Task: estimate the r2SCAN+rVV10 result for the reaction Si-O + H2S → Si-SH + H-O of one molecule with one Si-O bond in phosphorus-doped oxide (PSG) with 1 P per 8 Si (Si$_{32}$P$_{4}$O$_{74}$ cell) (TS for attack on Si with 4 O ligands, at one bond of length 1.62 Å selected for a low transition state, leaving O attached to 2 Si at 132° relative to the bond) (remark: the glass is a bond-switching model).
Answer: imaginary wavenumber with the rest of the glass held still 996 cm-1, distance from the attacked Si to the leaving O 1.91 Å, distance from the attacked Si to the molecule's S 2.32 Å, distance from the molecule's S to the transferred H 1.57 Å and distance from the leaving O to the transferred H 1.29 Å

Q: What does r2SCAN+rVV10 give for the reaction Si-H + HCl → Si-Cl + H2 of one molecule with one Si-H bond in hydrogenated amorphous silicon, with 10% H (modelled as H12Si108) (at one 1.49 Å bond picked for a low transition state, with the attacked Si bonded to H at 1.49, Si at 2.40, Si at 2.44 and Si at 2.47 Å, and the leaving H to 1 Si, at the transition state) (remark: a learned potential made the glass; other bonds change too; the highest of 2 saddles; a higher saddle may lie on the way)?
A: The imaginary wavenumber with the rest of the glass held still is 163 cm-1, the distance from the attacked Si to the leaving H is 1.77 Å, the distance from the attacked Si to the molecule's Cl is 3.36 Å, the distance from the molecule's Cl to the transferred H is 1.99 Å and the distance from the leaving H to the transferred H is 0.84 Å.

Task: estimate the r2SCAN+rVV10 result for the reaction S-S + CH3OH → S-OCH3 + H-S of one molecule with one S-S bond in GeS$_{2}$ (amorphous) (at one 2.05 Å bond picked as typical, with the attacked S bonded to 1 S and 1 Ge, and the leaving S to 1 S and 1 Ge at an angle of 101° to the bond, at the transition state) (remark: a learned potential made the glass; the highest of 2 saddles).
Answer: imaginary wavenumber with the rest of the glass held still 440 cm-1, distance from the attacked S to the leaving S 2.07 Å, distance from the attacked S to the molecule's O 2.12 Å, distance from the molecule's O to the transferred H 1.94 Å and distance from the leaving S to the transferred H 1.40 Å

Q: What does r2SCAN+rVV10 give for the reaction Si-H + H2 → Si-H + H2 of one molecule with one Si-H bond in silicon-rich hydrogenated amorphous silicon nitride (SiN:H) with 13% H (modelled as Si52N56H16) (at one 1.46 Å bond picked as typical, with the attacked Si bonded to 1 H, 2 N and 1 Si, and the leaving H to 1 Si, at the transition state) (remark: the glass is a bond-switching model; other bonds change too)?
A: The imaginary wavenumber with the rest of the glass held still is 790 cm-1, the distance from the attacked Si to the leaving H is 1.68 Å, the distance from the attacked Si to the molecule's attacking H is 1.70 Å, the distance from the molecule's attacking H to the transferred H is 1.32 Å and the distance from the leaving H to the transferred H is 0.90 Å.